First-principles data

Compound & Space group & Case & Functional & Remark & Result \\
\hline
LiGa & Fd-3m & r2SCAN structure & HSE06 + Boltzmann transport with a constant relaxation time & the same calculation in r2SCAN missed its lab check on Hall coefficients for a constant mean free path; may not be converged & ordinary Hall coefficient R$_0$ in the weak-field limit at 295 K (negative for electron-like carriers) 124 ×10⁻¹⁰ m³/C \\
AuGa & Pnma, No. 62 & r2SCAN structure, axes b < a < c & HSE06 + Boltzmann transport with a constant relaxation time & the same calculation in r2SCAN missed its lab check on Hall coefficients for a constant mean free path; so anisotropic that a polycrystal's value can lie far from the mean & ordinary R$_H$ (B ∥ a, B → 0, 295 K) -0.032 ×10⁻¹⁰ m³/C; ordinary low-field Hall coefficient R$_H$ for B ∥ b at 295 K (negative for electrons) -1.11 ×10⁻¹⁰ m³/C; ordinary Hall coefficient R$_0$ in the low-field limit (T = 295 K, H ∥ c, negative for electrons) -0.258 ×10⁻¹⁰ m³/C; low-field ordinary Hall constant at 295 K, averaged over field directions (positive if hole-like) -0.466 ×10⁻¹⁰ m³/C \\
Ni$_2$SbTe$_2$ & P6$_3$/mmc, No. 194 & r2SCAN structure & r²SCAN with spin–orbit coupling + Boltzmann transport with a constant relaxation time & the same calculation in r2SCAN missed its lab check on Hall coefficients for a constant mean free path; without dispersion, so weakly bound layers or chains may lie too far apart; a component's sign depends on the scattering that is assumed; so anisotropic that a polycrystal's value can lie far from the mean & ordinary R$_H$ (B ∥ a, B → 0, 295 K) 0.711 ×10⁻¹⁰ m³/C; ordinary Hall coefficient R$_0$ in the low-field limit (T = 295 K, H ∥ c, negative for electrons) 5.76 ×10⁻¹⁰ m³/C; low-field ordinary Hall constant at 295 K, averaged over field directions (positive if hole-like) 2.40 ×10⁻¹⁰ m³/C \\
CsCl-type ZrRu & - & r2SCAN structure & HSE06 + Boltzmann transport with a constant relaxation time & the same calculation in r2SCAN missed its lab check on Hall coefficients for a constant mean free path & ordinary Hall coefficient R$_0$ in the weak-field limit at 295 K (negative for electron-like carriers) 4.80 ×10⁻¹⁰ m³/C \\
SrHg$_2$In$_2$ & I4/mmm, No. 139 & r2SCAN structure & LAK + Boltzmann transport with a constant relaxation time & the same calculation in r2SCAN missed its lab check on Hall coefficients for a constant mean free path; a component's sign depends on the scattering that is assumed & ordinary R$_H$ (B ∥ a, B → 0, 295 K) 2.85 ×10⁻¹⁰ m³/C; ordinary Hall coefficient R$_0$ in the low-field limit (T = 295 K, H ∥ c, negative for electrons) -1.16 ×10⁻¹⁰ m³/C; low-field ordinary Hall constant at 295 K, averaged over field directions (positive if hole-like) 1.51 ×10⁻¹⁰ m³/C \\
RhGa3 & Cmcm & r2SCAN structure, axes a < c < b & HSE06 + Boltzmann transport with a constant relaxation time & the same calculation in r2SCAN missed its lab check on Hall coefficients for a constant mean free path & ordinary R$_H$ (B ∥ a, B → 0, 295 K) 4.11 ×10⁻¹⁰ m³/C; ordinary low-field Hall coefficient R$_H$ for B ∥ b at 295 K (negative for electrons) 2.63 ×10⁻¹⁰ m³/C; ordinary Hall coefficient R$_0$ in the low-field limit (T = 295 K, H ∥ c, negative for electrons) 1.49 ×10⁻¹⁰ m³/C; low-field ordinary Hall constant at 295 K, averaged over field directions (positive if hole-like) 2.75 ×10⁻¹⁰ m³/C \\
CaRhIn$_4$ & Pmma, No. 51 & r2SCAN structure, axes b < c < a & HSE06 + Boltzmann transport with a constant mean free path & the same calculation in r2SCAN missed its lab check & ordinary R$_H$ (B ∥ a, B → 0, 295 K) 7.03 ×10⁻¹⁰ m³/C; ordinary low-field Hall coefficient R$_H$ for B ∥ b at 295 K (negative for electrons) 3.57 ×10⁻¹⁰ m³/C; ordinary Hall coefficient R$_0$ in the low-field limit (T = 295 K, H ∥ c, negative for electrons) 9.75 ×10⁻¹⁰ m³/C; low-field ordinary Hall constant at 295 K, averaged over field directions (positive if hole-like) 6.78 ×10⁻¹⁰ m³/C \\
K$_3$Au$_5$Pb & Imma, No. 74 & r2SCAN structure, axes a < c < b & LAK + Boltzmann transport with a constant mean free path & the same calculation in r2SCAN missed its lab check; a component's sign depends on the scattering that is assumed; so anisotropic that a polycrystal's value can lie far from the mean & ordinary R$_H$ (B ∥ a, B → 0, 295 K) -46.3 ×10⁻¹⁰ m³/C; ordinary low-field Hall coefficient R$_H$ for B ∥ b at 295 K (negative for electrons) -4.41 ×10⁻¹⁰ m³/C; ordinary Hall coefficient R$_0$ in the low-field limit (T = 295 K, H ∥ c, negative for electrons) -25.2 ×10⁻¹⁰ m³/C; low-field ordinary Hall constant at 295 K, averaged over field directions (positive if hole-like) -25.3 ×10⁻¹⁰ m³/C \\
Y$_3$Cu$_4$Si$_4$ & Immm, No. 71 & r2SCAN structure, axes a < b < c & HSE06 + Boltzmann transport with a constant relaxation time & the same calculation in r2SCAN missed its lab check on Hall coefficients for a constant mean free path; so anisotropic that a polycrystal's value can lie far from the mean & ordinary R$_H$ (B ∥ a, B → 0, 295 K) 4.46 ×10⁻¹⁰ m³/C; ordinary low-field Hall coefficient R$_H$ for B ∥ b at 295 K (negative for electrons) 1.62 ×10⁻¹⁰ m³/C; ordinary Hall coefficient R$_0$ in the low-field limit (T = 295 K, H ∥ c, negative for electrons) 9.50 ×10⁻¹⁰ m³/C; low-field ordinary Hall constant at 295 K, averaged over field directions (positive if hole-like) 5.19 ×10⁻¹⁰ m³/C \\
Nb5Si3B & P63/mcm & r2SCAN structure & LAK + Boltzmann transport with a constant mean free path & the same calculation in r2SCAN missed its lab check; the mean Hall coefficient's sign depends on the scattering that is assumed & ordinary R$_H$ (B ∥ a, B → 0, 295 K) -1.20 ×10⁻¹⁰ m³/C; ordinary Hall coefficient R$_0$ in the low-field limit (T = 295 K, H ∥ c, negative for electrons) 4.40 ×10⁻¹⁰ m³/C; low-field ordinary Hall constant at 295 K, averaged over field directions (positive if hole-like) 0.668 ×10⁻¹⁰ m³/C \\
NiBe & Pm-3m, No. 221 & r2SCAN structure & r²SCAN + Boltzmann transport with a constant mean free path & this method missed its lab check; the lattice has imaginary phonons at 295 K in one or more functionals; the mean Hall coefficient's sign depends on the scattering that is assumed & ordinary Hall coefficient R$_0$ in the weak-field limit at 295 K (negative for electron-like carriers) -0.772 ×10⁻¹⁰ m³/C \\
MgPt$_5$P & P4/mmm, No. 123 & r2SCAN structure & LAK + Boltzmann transport with a constant mean free path & the same calculation in r2SCAN missed its lab check & ordinary R$_H$ (B ∥ a, B → 0, 295 K) 5.45 ×10⁻¹⁰ m³/C; ordinary Hall coefficient R$_0$ in the low-field limit (T = 295 K, H ∥ c, negative for electrons) 1.79 ×10⁻¹⁰ m³/C; low-field ordinary Hall constant at 295 K, averaged over field directions (positive if hole-like) 4.23 ×10⁻¹⁰ m³/C \\
LiMgPdSn & F-43m, No. 216 & r2SCAN structure & LAK + Boltzmann transport with a constant relaxation time & the same calculation in r2SCAN missed its lab check on Hall coefficients for a constant mean free path & ordinary Hall coefficient R$_0$ in the weak-field limit at 295 K (negative for electron-like carriers) 2.08 ×10⁻¹⁰ m³/C \\
YRuGa$_3$ & Pm-3m, No. 221 & r2SCAN structure & r²SCAN with spin–orbit coupling + Boltzmann transport with a constant relaxation time & the same calculation in r2SCAN missed its lab check on Hall coefficients for a constant mean free path; the mean Hall coefficient's sign depends on the scattering that is assumed & ordinary Hall coefficient R$_0$ in the weak-field limit at 295 K (negative for electron-like carriers) -1.20 ×10⁻¹⁰ m³/C \\
Hf$_5$NiSn$_3$ & P6$_3$/mcm, No. 193 & r2SCAN structure & r²SCAN with spin–orbit coupling + Boltzmann transport with a constant relaxation time & the same calculation in r2SCAN missed its lab check on Hall coefficients for a constant mean free path; a component's sign depends on the scattering that is assumed; so anisotropic that a polycrystal's value can lie far from the mean & ordinary R$_H$ (B ∥ a, B → 0, 295 K) -2.36 ×10⁻¹⁰ m³/C; ordinary Hall coefficient R$_0$ in the low-field limit (T = 295 K, H ∥ c, negative for electrons) -11.1 ×10⁻¹⁰ m³/C; low-field ordinary Hall constant at 295 K, averaged over field directions (positive if hole-like) -5.28 ×10⁻¹⁰ m³/C \\
Ba$_3$Ge$_2$N$_2$ & P2$_1$/m, No. 11 & r2SCAN structure, axes b < a < c & HSE06 + Boltzmann transport with a constant relaxation time & the same calculation in r2SCAN missed its lab check on Hall coefficients for a constant mean free path; without dispersion, so weakly bound layers or chains may lie too far apart; a component's sign depends on the scattering that is assumed; so anisotropic that a polycrystal's value can lie far from the mean; numerically unsure, as it hardly conducts in one direction & low-field ordinary Hall constant at 295 K, averaged over field directions (positive if hole-like) -7.62 ×10⁻¹⁰ m³/C \\
LaCu$_4$P$_3$ & P4/nmm, No. 129 & r2SCAN structure & r²SCAN with spin–orbit coupling + Boltzmann transport with a constant relaxation time & the same calculation in r2SCAN missed its lab check on Hall coefficients for a constant mean free path; a component's sign depends on the scattering that is assumed & ordinary R$_H$ (B ∥ a, B → 0, 295 K) 8.66 ×10⁻¹⁰ m³/C; ordinary Hall coefficient R$_0$ in the low-field limit (T = 295 K, H ∥ c, negative for electrons) -2.89 ×10⁻¹⁰ m³/C; low-field ordinary Hall constant at 295 K, averaged over field directions (positive if hole-like) 4.81 ×10⁻¹⁰ m³/C \\
V & Im-3m, No. 229 & r2SCAN structure & HSE06 + Boltzmann transport with a constant mean free path & the same calculation in r2SCAN missed its lab check & ordinary Hall coefficient R$_0$ in the weak-field limit at 295 K (negative for electron-like carriers) 0.698 ×10⁻¹⁰ m³/C \\
MoNiP8 & P-31c & r2SCAN structure & LAK + Boltzmann transport with a constant mean free path & the same calculation in r2SCAN missed its lab check; the mean Hall coefficient's sign depends on the scattering that is assumed & ordinary R$_H$ (B ∥ a, B → 0, 295 K) 10.6 ×10⁻¹⁰ m³/C; ordinary Hall coefficient R$_0$ in the low-field limit (T = 295 K, H ∥ c, negative for electrons) 83.2 ×10⁻¹⁰ m³/C; low-field ordinary Hall constant at 295 K, averaged over field directions (positive if hole-like) 34.8 ×10⁻¹⁰ m³/C \\
Mo$_3$NiB$_3$ & Cmcm, No. 63 & r2SCAN structure, axes a < b < c & HSE06 + Boltzmann transport with a constant mean free path & the same calculation in r2SCAN missed its lab check & ordinary R$_H$ (B ∥ a, B → 0, 295 K) -3.73 ×10⁻¹⁰ m³/C; ordinary low-field Hall coefficient R$_H$ for B ∥ b at 295 K (negative for electrons) -0.977 ×10⁻¹⁰ m³/C; ordinary Hall coefficient R$_0$ in the low-field limit (T = 295 K, H ∥ c, negative for electrons) -3.21 ×10⁻¹⁰ m³/C; low-field ordinary Hall constant at 295 K, averaged over field directions (positive if hole-like) -2.64 ×10⁻¹⁰ m³/C \\
C14 SrMg$_2$ & - & r2SCAN structure & PBEsol + Boltzmann transport with a constant mean free path & the same calculation in r2SCAN missed its lab check & ordinary R$_H$ (B ∥ a, B → 0, 295 K) 9.92 ×10⁻¹⁰ m³/C; ordinary Hall coefficient R$_0$ in the low-field limit (T = 295 K, H ∥ c, negative for electrons) 3.77 ×10⁻¹⁰ m³/C; low-field ordinary Hall constant at 295 K, averaged over field directions (positive if hole-like) 7.87 ×10⁻¹⁰ m³/C \\
Pd5CdAs & P4/mmm & r2SCAN structure & r²SCAN + Boltzmann transport with a constant mean free path & this method missed its lab check; a component's sign depends on the scattering that is assumed & ordinary R$_H$ (B ∥ a, B → 0, 295 K) 3.65 ×10⁻¹⁰ m³/C; ordinary Hall coefficient R$_0$ in the low-field limit (T = 295 K, H ∥ c, negative for electrons) 0.471 ×10⁻¹⁰ m³/C; low-field ordinary Hall constant at 295 K, averaged over field directions (positive if hole-like) 2.59 ×10⁻¹⁰ m³/C \\
half-Heusler MgNiSb & - & r2SCAN structure & r²SCAN with spin–orbit coupling + Boltzmann transport with a constant relaxation time & the same calculation in r2SCAN missed its lab check on Hall coefficients for a constant mean free path & ordinary Hall coefficient R$_0$ in the weak-field limit at 295 K (negative for electron-like carriers) 1.76 ×10⁻¹⁰ m³/C \\
Nb$_4$V$_2$Si$_5$ & Ibam, No. 72 & r2SCAN structure, axes c < a < b & r²SCAN + Boltzmann transport with a constant mean free path & this method missed its lab check; a component's sign depends on the scattering that is assumed; the bands' parts of the mean Hall coefficient nearly cancel, so unequal scattering could change even its sign & ordinary R$_H$ (B ∥ a, B → 0, 295 K) -2.07 ×10⁻¹⁰ m³/C; ordinary low-field Hall coefficient R$_H$ for B ∥ b at 295 K (negative for electrons) -2.49 ×10⁻¹⁰ m³/C; ordinary Hall coefficient R$_0$ in the low-field limit (T = 295 K, H ∥ c, negative for electrons) 0.383 ×10⁻¹⁰ m³/C; low-field ordinary Hall constant at 295 K, averaged over field directions (positive if hole-like) -1.39 ×10⁻¹⁰ m³/C \\
SrTl2 & P63/mmc & r2SCAN structure & PBEsol + Boltzmann transport with a constant relaxation time & the same calculation in r2SCAN missed its lab check on Hall coefficients for a constant mean free path & ordinary R$_H$ (B ∥ a, B → 0, 295 K) -23.9 ×10⁻¹⁰ m³/C; ordinary Hall coefficient R$_0$ in the low-field limit (T = 295 K, H ∥ c, negative for electrons) -18.0 ×10⁻¹⁰ m³/C; low-field ordinary Hall constant at 295 K, averaged over field directions (positive if hole-like) -21.9 ×10⁻¹⁰ m³/C \\
Ni2HfSb & P63/mmc & r2SCAN structure & LAK + Boltzmann transport with a constant relaxation time & the same calculation in r2SCAN missed its lab check on Hall coefficients for a constant mean free path; so anisotropic that a polycrystal's value can lie far from the mean & ordinary R$_H$ (B ∥ a, B → 0, 295 K) 4.83 ×10⁻¹⁰ m³/C; ordinary Hall coefficient R$_0$ in the low-field limit (T = 295 K, H ∥ c, negative for electrons) 8.18 ×10⁻¹⁰ m³/C; low-field ordinary Hall constant at 295 K, averaged over field directions (positive if hole-like) 5.94 ×10⁻¹⁰ m³/C \\
BaPtP & P213 & r2SCAN structure & LAK + Boltzmann transport with a constant mean free path & the same calculation in r2SCAN missed its lab check; the mean Hall coefficient's sign depends on the scattering that is assumed & ordinary Hall coefficient R$_0$ in the weak-field limit at 295 K (negative for electron-like carriers) 21.6 ×10⁻¹⁰ m³/C \\
A15 V$_3$Co & - & r2SCAN structure & LAK + Boltzmann transport with a constant mean free path & the same calculation in r2SCAN missed its lab check & ordinary Hall coefficient R$_0$ in the weak-field limit at 295 K (negative for electron-like carriers) 1.69 ×10⁻¹⁰ m³/C \\
Nb$_5$Ga$_{13}$ & Cmmm, No. 65 & r2SCAN structure, axes c < a < b & r²SCAN + Boltzmann transport with a constant relaxation time & this method missed its lab check on Hall coefficients for a constant mean free path; so anisotropic that a polycrystal's value can lie far from the mean & ordinary R$_H$ (B ∥ a, B → 0, 295 K) 3.00 ×10⁻¹⁰ m³/C; ordinary low-field Hall coefficient R$_H$ for B ∥ b at 295 K (negative for electrons) 8.19 ×10⁻¹⁰ m³/C; ordinary Hall coefficient R$_0$ in the low-field limit (T = 295 K, H ∥ c, negative for electrons) 5.01 ×10⁻¹⁰ m³/C; low-field ordinary Hall constant at 295 K, averaged over field directions (positive if hole-like) 5.40 ×10⁻¹⁰ m³/C \\
YPd$_2$Ga & Pnma, No. 62 & r2SCAN structure, axes c < b < a & HSE06 + Boltzmann transport with a constant relaxation time & the same calculation in r2SCAN missed its lab check on Hall coefficients for a constant mean free path & ordinary R$_H$ (B ∥ a, B → 0, 295 K) 0.768 ×10⁻¹⁰ m³/C; ordinary low-field Hall coefficient R$_H$ for B ∥ b at 295 K (negative for electrons) 1.83 ×10⁻¹⁰ m³/C; ordinary Hall coefficient R$_0$ in the low-field limit (T = 295 K, H ∥ c, negative for electrons) 2.93 ×10⁻¹⁰ m³/C; low-field ordinary Hall constant at 295 K, averaged over field directions (positive if hole-like) 1.84 ×10⁻¹⁰ m³/C \\
CaPtSb & Pnma, No. 62 & r2SCAN structure, axes b < a < c & r²SCAN with spin–orbit coupling + Boltzmann transport with a constant mean free path & the same calculation in r2SCAN missed its lab check; a component's sign depends on the scattering that is assumed; so anisotropic that a polycrystal's value can lie far from the mean & ordinary R$_H$ (B ∥ a, B → 0, 295 K) 5.81 ×10⁻¹⁰ m³/C; ordinary low-field Hall coefficient R$_H$ for B ∥ b at 295 K (negative for electrons) -2.67 ×10⁻¹⁰ m³/C; ordinary Hall coefficient R$_0$ in the low-field limit (T = 295 K, H ∥ c, negative for electrons) 2.79 ×10⁻¹⁰ m³/C; low-field ordinary Hall constant at 295 K, averaged over field directions (positive if hole-like) 1.98 ×10⁻¹⁰ m³/C \\
AuGa2 & Fm-3m & r2SCAN structure & LAK + Boltzmann transport with a constant relaxation time & the same calculation in r2SCAN missed its lab check on Hall coefficients for a constant mean free path & ordinary Hall coefficient R$_0$ in the weak-field limit at 295 K (negative for electron-like carriers) 1.57 ×10⁻¹⁰ m³/C \\